Calculated properties

We ran r2SCAN+rVV10 on monoclinic NaAlGeSe₃ (P2₁/m) and found that its m*h,b is 0.34 m0, its hole effective mass along a direction 20° from [101̄] is 2.6 m0 and its hole effective mass along a direction 5° from [101] is 4.8 m0.